Calculated properties

## LiBaAs (space group #187), at 1 GPa
HSE06@PBE results
computed electronic band gap: 1.22 eV

## Ca2N (dicalcium nitride) (space group #166), at 3 GPa
r2SCAN results
computed electronic band gap: 0.00 eV

## LiBSiO4 (space group #82), -0.8% biaxial strain in the (001) plane
HSE06@PBE results
computed electronic band gap: 8.54 eV

## K2Te (potassium telluride) (space group #225), +2% biaxial strain in the (001) plane
GW (G₀W₀@PBEsol) results
computed electronic band gap: 3.57 eV